α-cristobalite SiO2(101) slab bearing 4.9 single silanols (≡Si-OH) per square nanometer of surface, band of the C-C stretch of CH bonded to two C and Hf (the higher in wavenumber of 2 such; 2 modes per cell) at the reacting site after the step O-Hf(C5H5)(NMe2)2* → O-HfH(C5H5)(NMe2)* + MeN=CH2 (earlier: HfCp(NMe2)3 binds at O-H and loses NMe2 as HNMe2), 1.6 nm² supercell
functional: GGA-PBEsol
remark: not checked against measurements; the product may have lower forms; rough, from few k-points
in-plane IR intensity per cell (x + y): 1.0 km/mol

otherwise H-covered Si(110), band of the bend of SiH bonded to three Si (mixed with the bend of SiH bonded to Ge and two Si; one mode per cell) at the reacting site before the step SiH2Cl2(g) → SiHCl2* + H* (at two bonded surface atoms (bare Ge and bare Ge)), 1.3 nm² cell
functional: r2SCAN+rVV10
remark: not checked against measurements; this method's intensities are noisy on Si and Ge, and weak ones by twofold or more
per-cell infrared absorption intensity for light polarized normal to the surface: 0.0 km/mol

β-Si3N4(0001) functionalized with NH2 at 6.0/nm² and NH at 6.0/nm², band of the antisymmetric Si-N stretch of N bonded to Hf and two Si (one mode per cell) at the reacting site after the step N-H* + Hf(OMe)4 → N-Hf(OMe)3* + MeOH, 1.5 nm² supercell
functional: GGA-PBEsol
remark: not checked against measurements; the product may have lower forms
per-cell infrared absorption intensity for light polarized normal to the surface: 38 km/mol

amorphous Al2O3 surface with 7.2 OH groups per nm², band of the O-H stretch of hydrogen-bonded OH bonded to three Al (one mode per cell), 1.1 nm² supercell
functional: r2SCAN+rVV10
remark: not checked against measurements; one small patch, and a learned potential made the glass
per-cell infrared absorption intensity for light polarized normal to the surface: 3.8 km/mol

hydroxylated monoclinic HfO2(-111) with terminal and bridging OH densities of 2.3 and 2.3 nm⁻² respectively, band of the bend of OH bonded to two Hf (mixed with the Hf-O stretch of OH bonded to two Hf; the 4th highest in wavenumber of 5 such; one mode per cell) at the reacting site after the step O-H* + HfBr4 → O-HfBr3* + HBr, 1.3 nm² supercell
functional: rev-vdW-DF2
remark: not checked against measurements; the product may have lower forms; less sure, as it couples to atoms that were held
per-cell infrared absorption intensity for light polarized normal to the surface: 0.2 km/mol

AlN(0001), with OH on three in four of the top Al atoms and H2O on the rest, band of the scissor of OH2 bonded to Al (the higher in wavenumber of 2 such; one mode per cell), 1.0 nm² cell
functional: GGA-PBEsol
remark: not checked against measurements; the slab has an unscreened polarization field; rough, from few k-points
in-plane IR intensity per cell (x + y): 120 km/mol